DFT results

When wurtz-stannite CdCu2SiSe4 is calculated with GGA-PBEsol, the computed electronic band gap is 0.39 eV.
When RuNiGe2 (001) [P21/m, No. 11] (12.6 Å thick layer) is calculated with GGA-PBEsol, the D(E) averaged from about 0.2 eV below to about 0.2 eV above EF is 0.403 states/eV per atom.
When In2Ga4As5N [Cm, No. 8] is calculated with GGA-PBE, the ΔHf is -0.15 eV per atom.
We ran GGA-PBEsol on ordered Sr2Mg0.5Zn0.5N2 [Cmmm, No. 65] and found that its cell volume per atom is 19.2 Å^3/atom.
We ran DFT-LDA on La2Zn6SnGe2 [Amm2, No. 38] (remark: doubtful: it includes the strain energy of another functional's geometry) and found that its ΔHf is -0.42 eV per atom.
We ran r²SCAN+D3(BJ) on LiLa5Si4 [Amm2, No. 38] and found that its D(E) averaged from about 0.4 eV below to about 0.4 eV above EF is 0.669 states/eV per atom.
We ran GGA-PBEsol on LuNbO4 [P21, No. 4] (remark: doubtful: it includes the strain energy of another functional's geometry) and found that its ΔHf is -3.25 eV per atom.
We ran WC on a (100) film of LaZnSbO (about 8 Å thick (on the ordered crystal's own axes), with As for the outermost Sb) and found that its E_vac − E_CBM is 2.16 eV.
When ordered Sn0.5Ge0.5O2 (110) [I41md, No. 109] (9.4 Å thick layer) is calculated with HSE06@PBE, the computed Eg^dir is 3.059 eV.
We ran GGA-PBE on Pt3Au (001) [C2/c, No. 15] (6.9 Å thick layer) and found that its electron work function is 5.61 eV.
We ran PBE+D3 on BiAsO4 (001) [I41/a, No. 88] (11.6 Å thick layer) and found that its ionization potential is 6.87 eV.
When ReSSe [R3m, No. 160] is calculated with PBE+D3(BJ), the cell volume per atom is 17.9 Å^3/atom.
We ran GGA-PBE on C54 TiSi2 (001) [Fddd, No. 70] (10.7 Å thick layer) and found that its average nearest-neighbor distance is 2.519 Å, its slab thickness between the outermost nuclei is 8.555 Å and its shortest nearest-neighbor distance is 2.490 Å.
We ran GGA-PBE on neutral sulfur on the thallium site (6-fold site) in Tl3NbS2Se2 [Fmm2, No. 42] (32-atom simulation cell, with respect to the elemental phases) and found that its energy of formation is 1.59 eV.
When ordered TiGe0.5Si1.5 [C2, No. 5] is calculated with GGA-PBEsol, the cell volume per atom is 14.3 Å^3/atom.
When the (001) surface of diamond-cubic Ge [Fd-3m] (5.7 Å film, hydrogen-capped) is calculated with optB88-vdW (remark: doubtful: it includes the strain energy of another functional's geometry), the γ (relative to bulk and molecular H2) is 0.585 J/m².
When F substituting for O (next to 2 Zr) in HfZrO4 [P-4m2] (12.5% F) is calculated with HSE06@PBE, the computed largest eigenvalue gap in the neighborhood of the Fermi level is 4.211 eV, the computed electronic gap between occupied and empty levels is 1.000 eV and the largest atomic spin magnetic moment is 0.236 Bohr magnetons.
When rhombohedral LaGaO3 (11-20) [R-3c, No. 167] (8.4 Å thick layer) is calculated with RPBE (remark: doubtful: it includes the strain energy of another functional's geometry), the γ_surf is 0.84 J/m².
When neutral antimony on the arsenic site in In6P3As2Sb [P-4m2, No. 115] (24-atom simulation cell, with respect to the elemental phases) is calculated with PET-OMAD-S (machine-learned potential), the energy of formation is 0.45 eV.
When Ti3NiO6 [R3, No. 146] is calculated with GGA-PBE, the bulk modulus K is 191 GPa.
We ran HSE on a thin (001)-oriented layer of KI (approximately 10 Å thick, with Na on the outermost K sites) and found that its E_vac − E_CBM is 2.34 eV.
When CuZn (10-10) [R-3m, No. 166] (6.0 Å thick layer) is calculated with GGA-PBE, the electron work function is 4.42 eV.
We ran HSE on a thin (10-10)-oriented layer of Ti2O (approximately 10 Å thick, with Ag on the outermost Ti sites) (remark: doubtful: this k-mesh is coarse for a metal) and found that its electron work function is 3.37 eV.
We ran GGA-PBE on ordered In0.5Ga0.5P0.25As0.75 [R3m, No. 160] (remark: doubtful: it includes the strain energy of another functional's geometry) and found that its ΔHf is -0.23 eV per atom.